Calculated properties

At the HSE06+D3(BJ) level, V$_2$MoS$_5$Te [P3m1, #156] shows a calculated band gap of 0.00 eV.